gaseous Al(dmap)(CH3)2, 10 Pa in 100 Pa of N2, dmap: 1-dimethylamino-2-propoxide | unimolecular rate theory on ωB97M-V//PBE0-D3(BJ) (remark: this method missed its lab check on main-group rates) | log10 of the total unimolecular decomposition rate constant in s⁻¹ at 100 °C, one-step channels: -21.8 | log10 of the total unimolecular decomposition rate constant in s⁻¹ at 200 °C, one-step channels: -14.4 | log10 of the total unimolecular decomposition rate constant in s⁻¹ at 300 °C, one-step channels: -9.6 | log10 of the total unimolecular decomposition rate constant in s⁻¹ at 400 °C, one-step channels: -5.7 | onset temperature of one-step unimolecular decomposition, criterion k$_{tot}$ = 0.01 s⁻¹: 520 °C
gaseous Hf(CH3)2Cp2, 10 Pa in 100 Pa of N2 | unimolecular rate theory on r²SCAN-D4//PBE0-D3(BJ) (remark: the same calculation in ωB97M-V missed its lab check on main-group rates; faster routes may be missing) | log10 of the total unimolecular decomposition rate constant in s⁻¹ at 100 °C, one-step channels: -10.8 | log10 of the total unimolecular decomposition rate constant in s⁻¹ at 200 °C, one-step channels: -5.9 | log10 of the total unimolecular decomposition rate constant in s⁻¹ at 300 °C, one-step channels: -2.7 | log10 of the total unimolecular decomposition rate constant in s⁻¹ at 400 °C, one-step channels: -0.5 | onset temperature of one-step unimolecular decomposition, criterion k$_{tot}$ = 0.01 s⁻¹: 330 °C
gaseous CH3NC(CH3)NCO, 10 Pa in 100 Pa of N2 | unimolecular rate theory on ωB97M(2)//PBE0-D3(BJ) (remark: the same calculation in ωB97M-V missed its lab check on main-group rates; faster routes may be missing) | log10 of the total unimolecular decomposition rate constant in s⁻¹ at 100 °C, one-step channels: -11.5 | log10 of the total unimolecular decomposition rate constant in s⁻¹ at 200 °C, one-step channels: -6.1 | log10 of the total unimolecular decomposition rate constant in s⁻¹ at 300 °C, one-step channels: -2.6 | log10 of the total unimolecular decomposition rate constant in s⁻¹ at 400 °C, one-step channels: -0.1 | onset temperature of one-step unimolecular decomposition, criterion k$_{tot}$ = 0.01 s⁻¹: 320 °C
gaseous Al(CH3CH(CH2)CH3)Cl2, 10 Pa in 100 Pa of N2 | unimolecular rate theory on r²SCAN-D4//PBE0-D3(BJ) (remark: the same calculation in ωB97M-V missed its lab check on main-group rates) | log10 of the total unimolecular decomposition rate constant in s⁻¹ at 100 °C, one-step channels: -2.3 | log10 of the total unimolecular decomposition rate constant in s⁻¹ at 200 °C, one-step channels: 0.8 | log10 of the total unimolecular decomposition rate constant in s⁻¹ at 300 °C, one-step channels: 2.9 | log10 of the total unimolecular decomposition rate constant in s⁻¹ at 400 °C, one-step channels: 4.3 | onset temperature of one-step unimolecular decomposition, criterion k$_{tot}$ = 0.01 s⁻¹: 110 °C
gaseous BHF2, 10 Pa in 100 Pa of N2 | unimolecular rate theory on r²SCAN-D4//PBE0-D3(BJ) (remark: the same calculation in ωB97M-V missed its lab check on main-group rates) | log10 of the total unimolecular decomposition rate constant in s⁻¹ at 100 °C, one-step channels: -45.6 | log10 of the total unimolecular decomposition rate constant in s⁻¹ at 200 °C, one-step channels: -33.5 | log10 of the total unimolecular decomposition rate constant in s⁻¹ at 300 °C, one-step channels: -25.6 | log10 of the total unimolecular decomposition rate constant in s⁻¹ at 400 °C, one-step channels: -20.1
gaseous Al(N(CH3)2)(C2H5)2, 10 Pa in 100 Pa of N2 | unimolecular rate theory on r²SCAN-D4//PBE0-D3(BJ) (remark: the same calculation in ωB97M-V missed its lab check on main-group rates) | log10 of the total unimolecular decomposition rate constant in s⁻¹ at 100 °C, one-step channels: -7.3 | log10 of the total unimolecular decomposition rate constant in s⁻¹ at 200 °C, one-step channels: -2.9 | log10 of the total unimolecular decomposition rate constant in s⁻¹ at 300 °C, one-step channels: -0.1 | log10 of the total unimolecular decomposition rate constant in s⁻¹ at 400 °C, one-step channels: 1.9 | onset temperature of one-step unimolecular decomposition, criterion k$_{tot}$ = 0.01 s⁻¹: 225 °C
gaseous Al(CH3CH(CH2)CH3)2I, 10 Pa in 100 Pa of N2 | unimolecular rate theory on PBE0-D3(BJ) (remark: the same calculation in ωB97M-V missed its lab check on main-group rates) | log10 of the total unimolecular decomposition rate constant in s⁻¹ at 100 °C, one-step channels: -1.8 | log10 of the total unimolecular decomposition rate constant in s⁻¹ at 200 °C, one-step channels: 1.3 | log10 of the total unimolecular decomposition rate constant in s⁻¹ at 300 °C, one-step channels: 3.4 | log10 of the total unimolecular decomposition rate constant in s⁻¹ at 400 °C, one-step channels: 4.9 | onset temperature of one-step unimolecular decomposition, criterion k$_{tot}$ = 0.01 s⁻¹: 95 °C
gaseous Al(CH3CH(CH2)CH3)2Cp, 10 Pa in 100 Pa of N2 | unimolecular rate theory on ωB97M(2)//PBE0-D3(BJ) (remark: the same calculation in ωB97M-V missed its lab check on main-group rates) | log10 of the total unimolecular decomposition rate constant in s⁻¹ at 100 °C, one-step channels: -6.8 | log10 of the total unimolecular decomposition rate constant in s⁻¹ at 200 °C, one-step channels: -2.5 | log10 of the total unimolecular decomposition rate constant in s⁻¹ at 300 °C, one-step channels: 0.3 | log10 of the total unimolecular decomposition rate constant in s⁻¹ at 400 °C, one-step channels: 2.3 | onset temperature of one-step unimolecular decomposition, criterion k$_{tot}$ = 0.01 s⁻¹: 215 °C